Calculated properties

At the r²SCAN level, a (010) slab of Ti2ScN2 (space group Immm, orthorhombic) (8.2 Å thick layer) shows an electron work function of 3.02 eV.
According to HSE, Li2CsBr3 (space group P-4m2, tetragonal) has a theoretical largest energy gap near the Fermi level of 5.771 eV and a theoretical HOMO-LUMO energy gap ΔEHL of 5.771 eV.
At the GGA-PBEsol level, a (100) slab of GaPt2Zr2 (space group C2/c, monoclinic) (13.3 Å thick layer) shows a specific surface energy of 2.09 J m-2.
At the r²SCAN level, neutral aluminum on the nickel site in Al4AgNiCo2 (space group Cmmm, orthorhombic) (vs. pure elements, 32 atoms/cell) shows an E_f of 1.85 eV.
At the HSE level, a neutral nitrogen self-interstitial in ordered In0.125Al0.875N (space group Cm, monoclinic) (vs. pure elements, 32 atoms/cell) (remark: doubtful: it includes the strain energy of another functional's geometry) shows an E_f of 4.15 eV.
At the SOGGA level, the (110) surface of MgAg2Cu (space group Fm-3m) (6.7 Å film) (remark: doubtful: it includes the strain energy of another functional's geometry) shows a specific surface energy of 1.18 J m-2.
According to r²SCAN+SOC, V8Ru (space group I4/mmm) has a formation energy per atom of -0.18 eV atom⁻¹.
According to GGA-PBEsol, the (010) surface of HgZn4SeTe4 (space group Cm) (4.3 Å film) has a CBM depth below vacuum of 3.31 eV.